First-principles data

fluorinated monoclinic HfO2(001), with 7.6 bridging F per nm², surface Hf atom (bonded to 4 O and 2 F, and to S of the adsorbate; 1.0 Å below the adsorbate-free surface's top heavy atom) beside intact adsorbed H2S, coverage 0.95 per nm² | r2SCAN on r2SCAN+rVV10 geometries (remark: one of several forms of this termination; the surface is metastable, as it has a lower form) | ground-state q_Bader(Hf): 2.62 e | q_Bader(Hf) with the core hole (hole charge included): 2.76 e
(-111)-oriented monoclinic ZrO2 after surface hydroxylation (4.5 × 10¹⁴ OH/cm² in bridging sites), Hf atom (in C4H13HfN2O; bonded to 2 N and O, and to 2 O of the surface) of the adsorbed product of the step O-Hf(NMe2)3* + H2O → O-Hf(NMe2)2(OH)* + HNMe2 (earlier: Hf(NMe2)4 binds at O-H and loses NMe2 as HNMe2), surface concentration Γ = 0.75 nm⁻² | r2SCAN on r2SCAN+rVV10 geometries (remark: the product may have lower forms) | ground-state q_Bader(Hf): 2.46 e | q_Bader(Hf) with the core hole (hole charge included): 2.53 e | Bader electrons gained by the adsorbate upon core-hole creation (overestimates the charge transfer): 0.40